Calculated properties

Formula, Symmetry, Case, Theory, Remark, Si-29 contact hyperfine constant [MHz], b(²⁹Si) (A∥ = a + 2b) [MHz]
β-Si3N4, P63/m, "Mn on Si's site, charge 0, spin 3/2, about Cs symmetry, nucleus: Si with 4 N at 1.73 to 1.75 Å, 3.1 Å from the atom with the most spin, mean of 2 alike", DD-PBE0 on HSE06 geometries, the isotropic part lacks core polarization, -7.77, -0.93
4H-SiC, P63mc, "interstitial Ta, 4H polytype, charge 0, spin 1/2, about C3v symmetry, nucleus: Si with 4 C at 1.87 to 1.89 Å, 3.68 Å from the atom with the most spin, mean of 3 alike", r2SCAN on HSE06 geometries, the isotropic part lacks core polarization, -9.20, -0.91
quartz (SiO2), "P3221, no. 154", "Si-site C adjacent to H at an interstitial site (C_Si–H_i), charge 0, spin 1/2, about C1 symmetry, nucleus: Si with 4 O at 1.60 to 1.61 Å, 2.93 Å from the atom with the most spin", DD-PBE0 on HSE06 geometries, this charge is never the stable one; the isotropic part lacks core polarization, -12.0, -2.14
diamond cubic Si, "Fd-3m, no. 227", "substitutional Ge impurity adjacent to a substitutional Zn impurity (Ge_Si–Zn_Si), charge -1, spin 1/2, about Cs symmetry, nucleus: Si with 4 Si at 2.35 to 2.36 Å, 5.95 Å from the atom with the most spin, mean of 2 alike", HSE06 hybrid DFT, sensitive to the k-mesh; the isotropic part lacks core polarization, -13.0, -3.97